| Compound | Symmetry | System | Theory | Remark | Result |
|---|---|---|---|---|---|
| gas-phase dissociative electron attachment e⁻ + SiH2(SMe2) → SiH(SMe2)⁻ + H | - | - | CCSD(T)//ωB97X-D3(BJ) | not checked against measurements | thermochemical threshold Eth(0 K) 2.69 eV |
| amorphous InGaZnO₄ generated with a cooling rate of 270 K/ps | - | Zn atom (with a share of the trapped electrons; neighbours O at 2.02, 2.05 and 2.08 Å; nearest metal Ga at 2.53 Å; 1.82 Å from the defect) at an O vacancy (charge 0; the missing O was bonded to 1 In, 1 Ga and 2 Zn; nearest metals Ga at 1.5 Å, Zn at 1.8 Å, In at 2.3 Å, Zn at 2.6 Å and Ga at 3.4 Å) | LAK ΔSCF on r2SCAN geometries | not checked against measurements; a learned potential made the glass; the structure isn't a minimum in HSE06; includes a lasting rearrangement of the glass | Zn 2p binding energy relative to the average for zinc in the defect-free film -0.25 eV |
| bare Mo(110) slab | - | P atom (bonded to 4 Mo of the surface) of reacted PH3 (split into P (on Mo) and 3 × H (on Mo)), adsorbate coverage of 0.89 per nm² | RPBE ΔSCF on r2SCAN+rVV10 geometries | its lab check passed, but had no case like this; other products may be lower | P 2p3/2 binding energy (referenced to the Fermi level, calibrated to one measured line) 128.09 eV |
| theta-TaN | P-6m2, hexagonal | - | r2SCAN | not checked against measurements | electron-phonon interaction constant lambda 0.0360; a-axis transport EPC constant 0.0347; λtr,c 0.0392; ωln (log-averaged phonon frequency) 17.1 meV |
| gas-phase dissociation GeMeCl2 → GeCl2 + CH3 | - | - | ωB97M-V//ωB97X-D3(BJ) | not checked against measurements | bond strength (BDE, 0 K) 1.22 eV |
| NH₃ adlayer on the Al/Co-terminated CoAl(110) surface | - | surface cell area 0.91 nm² | harmonic free energies on RPBE//rev-vdW-DF2 | not checked against measurements; rough, and ignores reactions | equilibrium adlayer density at 200 °C in 10 Pa NH₃ 0.0 per nm²; equilibrium adlayer density at 300 °C in 10 Pa NH₃ 0.0 per nm²; equilibrium adlayer density at 400 °C in 10 Pa NH₃ 0.0 per nm² |
| N dopant at the O site of amorphous In-Ga-O with cation ratio In:Ga = 3:1 | - | EF = E_CBM, μ referenced to ½N₂ and ½O₂ | DD-PBE0 | a learned potential made the glass; not checked against measurements, and a related check on crystals missed | formation energy standard deviation among defect sites, charge +1 0.38 eV; formation energy standard deviation among defect sites, charge -1 0.33 eV |
| freestanding (100)-oriented HfO₂ thin film 6 cation layers thick, cut from the ferroelectric orthorhombic Pca2_1 phase | - | clean slab at +3% equibiaxial strain, polar axis along [001] | one-shot HSE06 on r2SCAN+rVV10 orbitals and geometries | this method missed its lab check; it may have no barrier to the lower form; only metastable; the k-mesh can miss a band edge | depth of the bulk valence band maximum below the average of the two surface vacuum levels 8.47 eV |